Within GGA-PBEsol, the band of the rock of CH3 bonded to C (mixed with the antisymmetric Hf-O stretch of O bonded to C and Hf; the 4th highest in wavenumber of 5 such; one mode per cell) at the reacting site after the step O-H* + Hf(OiPr)4 → O-Hf(OiPr)3* + iPrOH on α-cristobalite SiO2(101) surface with 4.9 single silanol groups per nm² (cell covering 1.6 square nanometres) (remark: not checked against measurements; another conformer than in r2SCAN+rVV10; the product may have lower forms) is found to have an absolute IR intensity A per cell (E-field perpendicular to the surface) of 8.1 km/mol.